Simulation summary

With HSE12s, we obtain for LaHfSbO$_6$ (space group P312, trigonal) a calculated E$_g$ (direct) of 5.542 eV.
Calculations on W$_4$Se$_5$Te$_3$ (space group P3m1, trigonal) with r2SCAN+D3(BJ) yield a V/N of 22.3 Å³/atom.